{"formula": "AlOF in the amorphous phase", "case": "ligand transfer F* + TiCl4 → Cl* + TiFCl3, which hands Cl to a top Al atom (originally bonded to 4 F and 2 O), A = 1.39 nm² per surface cell", "xc": "rev-vdW-DF2//r²SCAN+rVV10", "remark": "r2SCAN+rVV10 missed its lab check on barriers; a higher saddle may lie on the way; a lower path may exist; one site of one small amorphous model; the barrier may be largely the molecule's release from another site; the starting site has a lower form", "reaction barrier with respect to the adsorbed reactant [eV]": 1.67, "transition-state energy relative to the separated reactants [eV]": 0.43, "backward barrier from the adsorbed product state [eV]": 0.65}
{"formula": "gas-phase reaction SiH3(OCH2CF3) → SiH2 + CF3CH2OH", "xc": "CCSD(T)//PBE0-D3(BJ)", "remark": "not checked against measurements", "ΔrH(298 K) [kJ/mol]": 307.4}
{"formula": "amorphous indium gallium zinc oxide with an atomic ratio of In:Ga:Zn = 2:3:1", "case": "Zn atom (bonded to 4 O; 3.22 Å from the defect) at interstitial H (charge -1; as H on metal; nearest metals Zn at 1.6 Å, Ga at 2.6 Å, Ga at 2.7 Å, Ga at 3.1 Å and Ga at 3.1 Å)", "xc": "r²SCAN", "remark": "not checked against measurements; a learned potential made the glass; usually not the lowest form at this charge; without the cell's charged background, about 0.2 eV higher per unit of positive charge; with the core hole its sign may differ", "initial-state Zn 1s core-level binding energy shift relative to the Zn average in the defect-free film [eV]": -0.08, "initial-state chemical shift of the Zn 1s XPS binding energy from the same atom's defect-free value [eV]": -0.47}
{"formula": "Si–Rh pair (neutral atoms, isolated)", "case": "lowest electronic state found, relative to the separated-atom limit", "xc": "scalar-relativistic r²SCAN", "remark": "not checked against measurements", "two-body interaction energy at 1.8 Å separation [eV]": -3.255, "two-body interaction energy at 2 Å separation [eV]": -4.134}
{"formula": "gas-phase dissociative electron attachment e⁻ + SiHEt3 → SiHEt2⁻ + C2H5", "xc": "ωB97M-V//ωB97X-D3(BJ)", "remark": "not checked against measurements", "thermochemical reaction threshold ΔE(0 K) [eV]": 2.66}
{"formula": "a-In-Zn-O (In:Zn = 1:1) containing an H_i defect", "case": "charge -1, H bonded to an O whose In neighbours lie at 2.08, 2.29, 2.44 Å, next O at 2.4 Å from the H", "xc": "r²SCAN", "remark": "a learned potential made the glass; this method's wavenumbers just missed their lab check", "harmonic wavenumber of the O–H stretching mode [cm⁻¹]": 3677, "O-H bond length [Å]": 0.971, "Bader charge of H [e]": 0.61}
{"formula": "fluorinated (0001)-oriented alpha-phase Al2O3, fluorine areal density 15.3×10¹⁴ cm⁻²", "case": "reaction Al* + 3 F* + 2 Hhfac(g) → Al vacancy + AlF(hfac)2(g) + 2 HF(g) at a top Al atom (originally bonded to 3 O and 3 F), A = 1.37 nm² per surface cell", "xc": "ωB97M-V//r²SCAN+rVV10", "remark": "r2SCAN+rVV10 missed its lab check on which materials etch", "net reaction energy per atom removed [eV]": 3.59}
{"formula": "Mo(NH3)(PF3)(ad) → Mo(NH2)(PF3)(ad) + H(ad) on β-Mo2N(001) (Mo/N-terminated)", "xc": "r²SCAN+rVV10//rev-vdW-DF2", "remark": "this method puts whole depositions too far uphill", "reaction energy for separately adsorbed reactants and products [eV]": -1.15}
{"formula": "amorphous indium gallium zinc oxide with an atomic ratio of In:Ga:Zn = 3:1:1", "case": "Ga atom (neighbours O at 1.87, 1.91 and 1.96 Å; nearest metal Ga at 2.89 Å; 1.64 Å from the defect) with the most spin in its sphere at an O vacancy holding one H (charge 0; as H on metal; the missing O was bonded to 3 In and 1 Ga; nearest metals Ga at 1.6 Å, In at 2.3 Å, In at 2.5 Å, In at 3.6 Å and Ga at 3.8 Å)", "xc": "HSE06 on r²SCAN geometries", "remark": "not checked against measurements; a learned potential made the glass; it may ionize in a larger cell; this method's Ga and In couplings were 30 to 70% too small in two measured radicals; the isotropic part lacks core polarization; this form is never the stable one in HSE06", "isotropic hyperfine coupling a_iso of gallium-69 [MHz]": 3646, "principal value of A(⁶⁹Ga) with the smallest magnitude [MHz]": 3589, "principal ⁶⁹Ga hyperfine coupling constant of intermediate magnitude [MHz]": 3590, "largest-magnitude ⁶⁹Ga A-tensor principal component [MHz]": 3760}
{"formula": "Al(acac) adsorbed on Cu(111)", "case": "acac: acetylacetonate", "xc": "optB88-vdW//rev-vdW-DF2", "remark": "the same calculation in rev-vdW-DF2 missed its lab check", "formation energy (reference phases: Al(s), CH4(g), H2O(g), H2(g)) [eV]": 2.57}
{"formula": "reduced-density amorphous InGaZnO4 (ρ = 4.75 g cm⁻³)", "case": "O atom (neighbours Ga at 1.85 Å (which has 4 O), In at 2.13 Å (5 O), In at 2.14 Å (5 O)), defect-free quenched configuration #1, spectral broadening 1 eV, measured ZnO peak used as the energy calibration standard", "xc": "r²SCAN with a full core hole", "remark": "such values missed their lab check; a learned potential made the glass", "oxygen K-edge XAS onset (0.25 Mb cross-section threshold) [eV]": 531.71, "centroid energy of the O K-edge absorption spectrum between 528 and 548 eV [eV]": 538.48, "photon energy of the 1st of 3 absorption maxima at the oxygen K edge [eV]": 533.9, "O K-edge NEXAFS peak energy (2nd peak out of 3) [eV]": 535.4, "O K-edge absorption peak energy (3rd of 3 peaks) [eV]": 541.3}
{"formula": "an adlayer of NH2 on Si-terminated TiSi(210) (axes b < c < a)", "case": "0.97 nm² cell", "xc": "rev-vdW-DF2", "remark": "not checked against measurements; the surface itself rearranges; at best metastable in rev-vdW-DF2", "average formation energy per adsorbate at a coverage of 14.4 nm⁻², relative to gas-phase NH3 and H2 [eV]": -0.11}
{"formula": "RhSi", "sg": "Pnma, no. 62", "case": "hydrogen trapped by the silicon vacancy, H coordination: 3 Rh, incl. E_f(V_Si) vs. elemental Si, H source: H2 gas", "xc": "r²SCAN", "remark": "not checked against measurements", "heat of solution without zero-point correction [eV]": 2.58, "dissolution energy including zero-point vibrational energy [eV]": 2.60}
{"formula": "amorphous ternary oxide containing indium and gallium in a mole ratio of 1 to 5", "case": "Ga atom (bonded to 5 O at 1.91 to 1.98 Å), sample 1, generated by quenching, no defect introduced", "xc": "r²SCAN", "remark": "such values missed their lab check; a learned potential made the glass", "nuclear quadrupole coupling constant C_Q of ⁷¹Ga [MHz]": 14.9, "quadrupole asymmetry parameter η": 0.29}
{"formula": "t-Hf0.5Zr0.5O2 (112) slab in vacuum (P42/nmc, 8 cation layers)", "case": "Miller indices referred to a 3.6 × 3.6 × 5.2 Å cell, alternating Hf and Zr planes, 1×2 supercell, clean surfaces", "xc": "r²SCAN on r²SCAN+rVV10 geometries", "remark": "not checked against measurements", "parent bulk phase energy with the monoclinic (P21/c) bulk set to zero [meV per cation]": 114.1}
{"formula": "rutile TiO2 with 1 Hf for Ti in 8 formula units", "case": "(110) film at 0% biaxial strain, space group C2/m", "xc": "r²SCAN+rVV10", "remark": "not checked against measurements; for one orientation of the dopants", "effective number of neighbours coordinating hafnium": 6, "maximum Hf displacement from the ideal position [Å]": 0.00, "maximum O displacement from the ideal position [Å]": 0.11}
{"formula": "an isolated pair of neutral Mg and Zn atoms", "case": "lowest electronic state found, classical scattering by the repulsive part of the potential, by centre-of-mass energy", "xc": "scalar-relativistic CCSD(T)", "remark": "not checked against measurements", "diffusion cross-section Q⁽¹⁾ at E = 100 eV [Å²]": 2.90, "diffusion cross-section Q⁽¹⁾ at E = 300 eV [Å²]": 1.71, "diffusion cross-section Q⁽¹⁾ at E = 1000 eV [Å²]": 0.822, "diffusion cross-section Q⁽¹⁾ at E = 3000 eV [Å²]": 0.377}
{"formula": "gaseous SF5Cl", "case": "name: chloropentafluorosulfur", "xc": "ωB97X-D3(BJ)", "Hirshfeld charge on S [e]": 0.54, "charge on each fluorine atom by Hirshfeld partitioning [e]": -0.10, "Hirshfeld charge on Cl [e]": -0.05}
{"formula": "gaseous PbBr⁻", "case": "triplet, anion of: lead monobromide", "xc": "B2GP-PLYP-D3(BJ)//ωB97X-D3(BJ)", "remark": "the singlet is spin-contaminated, so the true gap is probably about twice this", "ΔE_elec(singlet − triplet) [eV]": 0.23}
{"formula": "Er-substituted polar orthorhombic Hf0.5Zr0.5O2 with Er on 6.25% of cation sites and 1.56% of the O sites vacant to compensate it", "case": "(001) film, in-plane biaxial strain -2%, a single quasi-random Hf15Zr15Er2O63 configuration", "xc": "r²SCAN+rVV10", "effective number of nearest neighbors of Er": 6.4, "mean Er bond length [Å]": 2.231, "effective number of nearest neighbors of Hf": 6.7, "mean Hf bond length [Å]": 2.115, "effective number of nearest neighbors of Zr": 6.7, "mean Zr bond length [Å]": 2.127}
{"formula": "Al–Ag pair (neutral atoms, isolated)", "case": "lowest electronic state found, unrestricted calculation", "xc": "scalar-relativistic r²SCAN", "spin-squared expectation value ⟨S²⟩ at 0.2 Å": 0.00, "spin-squared expectation value ⟨S²⟩ at 0.25 Å": 0.00, "spin-squared expectation value ⟨S²⟩ at 0.3 Å": 0.00, "spin-squared expectation value ⟨S²⟩ at 0.35 Å": 2.01, "spin-squared expectation value ⟨S²⟩ at 0.4 Å": 2.01, "spin-squared expectation value ⟨S²⟩ at 0.45 Å": 2.01}
{"formula": "gas-phase dissociative electron attachment e⁻ + Rh(NMe2)3 → Rh(NMe2)2⁻ + NMe2", "xc": "r²SCAN-D4//ωB97X-D3(BJ)", "remark": "not checked against measurements; a ground state's spin is unsure", "thermochemical reaction threshold ΔE(0 K) [eV]": 1.55}
{"formula": "fifth transition state in the aqueous cleavage of the Si-O bond of SiF3-OSi(NH2)3 (a cluster model of silicon oxynitride) by OH⁻", "case": "3 further explicit waters, etchant at 1 mol/L, associative path; at this point: Si-O breaks", "xc": "B3LYP-D4/C-PCM", "Si–O distance to the leaving group [Å]": 2.564, "imaginary-mode frequency νi (magnitude) [cm⁻¹]": 107}
{"formula": "Si", "case": "F-vacancy pair (F_{i}–V_{Si}), charge -1, spin 1, about C3v symmetry, nucleus: F with 1 Si at 1.63 Å, part of the defect, 2.82 Å from the atom with the most spin", "xc": "HSE06", "N↑ − N↓ in the atom's Voronoi cell [electrons]": 0.066, "p-orbital spin population in the atom's PAW sphere [electrons]": 0.020}